First-principles data

Q: What does DFT (r2SCAN) give for NiGdGe (Pnma)?
A: The E_form is -0.76 eV per atom.

Task: estimate the HSE06+D3 result for N8H32TiTe3Br24 (Pm-3m).
Answer: E_form -0.62 eV per atom